Simulation summary

| Formula | Case | Method | Remark | Result |
|---|---|---|---|---|
| (2×1) Si(100) with one bromine atom chemisorbed on each atom of the surface dimers | etch step (*Si)2SiBr2 + H2O(g) → (*Si)SiBr2(OH) + *SiH (H2O breaking the Si-Si back bond; once the site has reacted with 1 Br2), A_cell = 1.18 nm² | r²SCAN+rVV10 | includes the strain of a crowded layer; one ligand starts as a bridge to another atom; other bonds change too | outward dipole moment of the cell with the products adsorbed, relative to the unreacted surface 0.02 e Å |
| α-cristobalite SiO2(101) with 4.9 single silanols per nm² | reaction O-AlMeCl* + H2O2 → O-AlCl(OOH)* + CH4 (co-reactant's ligand exchange; following O-H* + AlMe2Cl → O-AlMeCl* + CH4; the grafted Al is bonded to one O and one OH of the surface), 1.63 nm² cell | r²SCAN+rVV10 | - | change in outward dipole moment per cell from the pre-reaction to the post-reaction surface (any gaseous product removed) 0.43 e Å |
| hydroxylated m-HfO₂(1̄11) with 2.3 terminal and 2.3 bridging OH per nm² | reaction O-H* + GaCl3 → O-GaCl2* + HCl (first ligand exchange), A_cell = 1.31 nm² | r²SCAN+rVV10 | - | change in outward dipole moment per cell from the pre-reaction to the post-reaction surface (any gaseous product removed) -0.30 e Å |
| Si0.5Ge0.5(100)-(2×1), with one H on each dimer atom | etch step (*Si)Si(OH)3 + H2O(g) → *SiH + Si(OH)4(g) (H2O breaking the last Si-Si back bond; once the site has reacted with 2 H2O), at the Si that starts bonded to O at 1.63, O at 1.64, O at 1.64 and Si at 2.35 Å, whose 2.35 Å bond breaks, 1.22 nm² cell | r²SCAN+rVV10 | one random arrangement of the alloy | change in outward dipole moment per cell from the initial surface to the transition state 0.42 e Å; TS Hirshfeld charge (reacting O atom) -0.11 e; TS Hirshfeld charge (reacting H atom) 0.14 e |